Simulation summary

With r²SCAN+rVV10, we obtain for the reaction AlMe3 → AlMe2* + Me* (dissociative adsorption) on bare InAs(110) (1.57 nm² cell) an Al-As bond length of the newly formed bond in the product of 2.41 angstrom and a C-In bond length of the newly formed bond in the product of 2.17 angstrom.